First-principles data

Compound  Space group  Theory  Remark  ΔE_mix vs. Pnma CsPbBr3 and Pnma RbPbBr3 [meV per atom]
CsRbPb2Br6  Pmn21  optB86b-vdW  doubtful: it includes the strain energy of another functional's geometry  -0.011